Simulation summary

HISS run on amorphous indium gallium magnesium oxide (In:Ga:Mg = 1:1:1 in atomic ratio) with interstitial hydrogen (remark: a learned potential made the glass; not checked against measurements; leaves out levels buried in the valence band; some of its traps are shallow in r2SCAN, and may ionise in a larger cell) finished: standard deviation over sites of the occupied Kohn-Sham defect level, charge -1, hydroxyl beside two trapped electrons = 0.55 eV
PBEsol + Kubo-Greenwood run on aluminum (Al) (space group Fm-3m), randomly distributed substitutional In on Al sites, mean over directions with stationary atoms, 5.8 defects for every 100 sites of the host lattice finished: residual electrical resistivity = 1.4 micro-ohm cm, concentration-normalised residual resistivity of the defects = 0.24 μΩ cm per % of sites
r2SCAN on r2SCAN+rVV10 geometries run on fluorine-passivated Si(111) surface with one F per outermost Si atom, C atom (bonded to H and 2 C; one of 3 alike) of intact adsorbed pyridine, coverage 0.87 × 10¹⁴ cm⁻² (remark: an idealized termination; less sure, as electrons probably drifted into a level that the hole pulls down) finished: Bader charge on core-ionised C, counting the hole's positive charge = -1.23 e, number of electrons gained by the adsorbate on core-hole formation from Bader analysis, which overestimates the charge transfer = 0.22
DFT (PBEsol) run on molybdenum (Mo) (space group Im-3m), randomly distributed substitutional In on Mo sites, c = 3.0/100 per lattice site finished: D_calc = 10.4 g/cm³, volume change relative to the perfect crystal with the same number of lattice sites (uncertainty at least 0.5 percentage points) = 0.8 %